{"compound": "W2Se3S", "system": "sheet, -2% biaxial strain in its plane", "method": "PBE", "average nearest-neighbor distance [Å]": 2.469, "separation of the outermost nuclei along the surface normal [Å]": 3.488, "minimum distance from W to its nearest neighbors [Å]": 2.402, "longest W–neighbour distance in the first coordination sphere [Å]": 2.543}
{"compound": "GaAl3O6", "space_group": "R3", "system": "+3% shear strain between [11-20] and [1-100]", "method": "PBEsol", "average nearest-neighbor distance [Å]": 1.866, "minimum distance from Ga to its nearest neighbors [Å]": 1.897, "longest Ga–neighbour distance in the first coordination sphere [Å]": 2.123}
{"compound": "W2CSi", "space_group": "R-3m, #166", "system": "at the lattice parameters of Ta2CSi", "method": "PBEsol", "average nearest-neighbor distance [Å]": 2.298, "mean bond length between the W site and its 3 nearest neighbours [Å]": 2.134}
{"compound": "magnesium hafnate", "space_group": "P4mm, #99", "system": "at the lattice parameters of MgTiO3", "method": "PBE+D3(BJ)", "average nearest-neighbor distance [Å]": 1.975, "mean bond length between the Hf site and its 5 nearest neighbours [Å]": 1.972}
{"compound": "moly disulfide", "system": "sheet, biaxial in-plane strain ε = +0.5%", "method": "PBEsol", "average nearest-neighbor distance [Å]": 2.399, "separation of the outermost nuclei along the surface normal [Å]": 3.444, "minimum distance from S to its nearest neighbors [Å]": 2.371, "longest S–neighbour distance in the first coordination sphere [Å]": 2.493}
{"compound": "ZrSn3S3Se5", "space_group": "P3m1", "system": "on the lattice of TiSn3S3Se5", "method": "rev-vdW-DF2", "average nearest-neighbor distance [Å]": 2.650, "mean bond length between the Zr site and its 6 nearest neighbours [Å]": 2.634}
{"compound": "Sr2RuBiO6", "space_group": "P4/mmm, #123", "system": "at the lattice parameters of Sr2RuNbO6", "method": "PBEsol", "average nearest-neighbor distance [Å]": 2.102, "mean bond length between the Bi site and its 6 nearest neighbours [Å]": 2.004}
{"compound": "Ge2SSe", "space_group": "Pmn21", "system": "-1.5% uniaxial strain along [100], other dimensions held", "method": "rev-vdW-DF2", "average nearest-neighbor distance [Å]": 2.506, "minimum distance from S to its nearest neighbors [Å]": 2.444, "longest S–neighbour distance in the first coordination sphere [Å]": 2.482}